First-principles data

Task: estimate the r2SCAN meta-GGA result for wadeite-type TiK2Si3O9.
Answer: n(K 3p) per atom summed over filled states 6.0, mean energy of the filled potassium 3p states measured from the valence band edge -11.45 eV, n(Ti 3d) per atom summed over filled states 1.9, mean energy of the filled titanium 3d states measured from the valence band edge -3.26 eV, n(Si 3p) per atom summed over filled states 0.9 and mean energy of the filled silicon 3p states measured from the valence band edge -4.29 eV